r2SCAN+rVV10 with HSE06 band edges predicts that an orthorhombic SrSnO<sub>3</sub> (010)/delafossite CuCrO<sub>2</sub> (1-102) junction has a valence-band edge of SrSnO<sub>3</sub> above that of CuCrO<sub>2</sub> of -1.89 eV and a conduction-band edge of SrSnO<sub>3</sub> above that of CuCrO<sub>2</sub> of -1.58 eV.
r2SCAN+rVV10 with HSE06 band edges predicts that Pmc21 AlGaN2(100) [wurtzite (11-20)] on Pm-3m LaAlO3(100) has a valence-band edge of AlGaN<sub>2</sub> above that of LaAlO<sub>3</sub> of 1.79 eV and a conduction-band edge of AlGaN<sub>2</sub> above that of LaAlO<sub>3</sub> of 1.31 eV.
r2SCAN+rVV10 with HSE06 band edges predicts that a loellingite FeAs<sub>2</sub> (101)/cubic CsAu (100) junction has a valence-band edge of FeAs<sub>2</sub> above that of CsAu of 0.69 eV and a conduction-band edge of FeAs<sub>2</sub> above that of CsAu of 0.94 eV.
r2SCAN+rVV10 with HSE06 band edges gives a tetragonal AlInP<sub>2</sub> (112) [zincblende (110)]/orthorhombic PbBr<sub>2</sub> (100) junction a valence-band edge of AlInP<sub>2</sub> above that of PbBr<sub>2</sub> of 1.49 eV.